First-principles data

Li3AuBr4 (I4/mmm) was studied in PW91, where its electronic density of states near the Fermi level (within about 0.2 eV) equals 0.087 states/eV per atom.
Within DFT (PBEsol), a sheet of ordered ReTe1.5S0.5 is found to have an electronic density of states near the Fermi level (within about 0.2 eV) of 0.229 states/eV per atom.
Nb2IrCo5 (Amm2) was studied in DFT (PBEsol), where its electronic density of states near the Fermi level (within about 0.2 eV) equals 0.875 states/eV per atom.
CdIn2SnSb4 (Cm) was studied in DFT-LDA (remark: doubtful), where its electronic density of states near the Fermi level (within about 0.2 eV) equals 0.055 states/eV per atom.
NbAg (Pm-3m) was studied in DFT (PBEsol), where its electronic density of states near the Fermi level (within about 0.2 eV) equals 0.887 states/eV per atom and its mean carrier speed at the Fermi energy equals 3.481 10⁵ m/s.
Hf3Zr3C2N2 (Pm) was studied in DFT-LDA, where its electronic density of states near the Fermi level (within about 0.2 eV) equals 0.607 states/eV per atom.
LaNiGa2 (Cmmm) was studied in DFT (PBE), where its electronic density of states near the Fermi level (within about 0.2 eV) equals 0.728 states/eV per atom.
Within DFT (PBEsol), SrFe2ZrO6 (R32) is found to have an electronic density of states near the Fermi level (within about 0.2 eV) of 0.415 states/eV per atom, a spin polarization P close to the Fermi level of -78.21 % and a max. atomic spin moment ms of 2.426 μ_B.
Within WC, antiperovskite Co3SnC is found to have an electronic density of states near the Fermi level (within about 0.2 eV) of 0.805 states/eV per atom, a spin polarization P close to the Fermi level of -12.59 % and a max. atomic spin moment ms of 0.518 μ_B.
Within DFT-LDA, MnCoAs4 (P2/m) is found to have an electronic density of states near the Fermi level (within about 0.2 eV) of 0.499 states/eV per atom, a spin polarization P close to the Fermi level of -53.63 % and a max. atomic spin moment ms of 0.577 μ_B.
VMnAg5 (Cm) (+3.38% shear strain between [010] and [001]) was studied in DFT (PBEsol) (remark: not the ground state), where its electronic density of states near the Fermi level (within about 0.2 eV) equals 0.787 states/eV per atom, its spin polarization P close to the Fermi level equals 48.36 %, its max. atomic spin moment ms equals 3.907 μ_B, its E(ε) − E(0) equals 4.245 meV per atom and its shear component of the stress tensor equals 2.505 GPa.
ordered NiGe0.25Si0.75 (R3) (-1% biaxial strain in the (0001) plane) was studied in DFT-LDA, where its electronic density of states near the Fermi level (within about 0.2 eV) equals 0.330 states/eV per atom, its E(ε) − E(0) equals 1.913 meV per atom and its mean in-plane stress σ∥ (positive = tensile) equals -2.752 GPa.